Simulation summary

compound, space group, case, theory, result
PbCo₂Mn, "Fm-3m, cubic", +1.5% uniaxial strain along [001], PBEsol, density 11.63 g/cm3; average nearest-neighbour interatomic distance 2.602 Å; shortest Co–X distance (X in the first shell) 2.602 Å; longest center-to-vertex distance in the Co coordination polyhedron 2.602 Å; strain averaged over the two transverse directions -0.590 %
AlNiLa₂O₆, "R-3, rhombohedral", -, r2SCAN, density 6.856 g/cm3; average nearest-neighbour interatomic distance 2.018 Å; cell length a 5.419 Å; length of lattice vector c 13.13 Å; average distance from the Ni site to its 6 nearest neighbors 1.949 Å